According to vdW-DF-cx, CoTiNi2N [P4/mmm] (lattice fixed to that of CoPtNi2N) has a net spin moment of 0.00 μB per atom.

At the SevenNet-l3i5 (machine-learned potential) level, Cs2GeF2Cl4 [I4/mmm] (biaxially strained by +3% in the (001) plane) shows an energy difference ΔE with respect to the unstrained lattice of 1.321 meV/atom and a mean in-plane stress (negative in compression) of 0.223 GPa.

At the Stillinger-Weber (force field) level, Hg4SSeTe2 [P-42m] shows an isotropic shear modulus μ (Hill approximation) of 16.55 GPa, an E_VRH of 44.64 GPa, a C11 of 65.03 GPa, a C12 of 39.29 GPa, a C13 of 41.47 GPa and a C33 of 66.59 GPa.

At the r²SCAN level, ZrRuFeGe [F-43m] (remark: without LO-TO splitting) shows an ω_max(Γ) of 242 cm^-1.

According to r²SCAN, Li2PbI4 [C2/m] has an a of 14.99 angstrom, a lattice parameter b of 4.717 angstrom, a c lattice constant of 7.803 angstrom, a calculated density of 4.505 g cm⁻³, a ⟨d_NN⟩ of 2.825 angstrom and a lattice parameter β (conventional cell) of 103.2 deg.

At the r²SCAN level, Ru3RhSn8 [P422] shows a lowest zone-center optical phonon frequency (negative if imaginary) of 44.12 cm^-1.

According to HSE06+D3(BJ), Nb2S [P4/nmm] (uniaxially strained by +1% along [110]) has a lowest zone-center optical phonon frequency (negative if imaginary) of 36.03 cm^-1.

At the HISS+SOC level, Hf2ZnNi3Al2 [P-4m2] shows a mean density of states in a window of roughly ±0.2 eV centred on E_F of 0.324 states/eV per atom.

According to r²SCAN, ScZn2SbO6 [R3] (+3.6% strain along the [0001] axis, no transverse cell relaxation) has a ⟨d_NN⟩ of 2.006 angstrom, a shortest bond length from Sc to its first coordination sphere of 2.084 angstrom and a longest center-to-vertex distance in the Sc coordination polyhedron of 2.197 angstrom.

According to HSE06, A15 trivanadium silicide has an E_form of -0.56 eV per atom. Measurements on it find a formation enthalpy of -36 kcal/mol, or -0.39 eV/atom (298 K).

At the PET-OMat-S (machine-learned potential) level, sulvanite-type copper tantalum telluride shows an isotropic average of the lattice thermal conductivity tensor at 300 K of 3.696 W m⁻¹ K⁻¹ and an average κ_L at 300 K (isotopically pure) of 3.736 W m⁻¹ K⁻¹.

According to GW (G0W0 from r²SCAN), Ag2AsOF5 [Imm2] has a theoretical electronic band gap of 4.81 eV.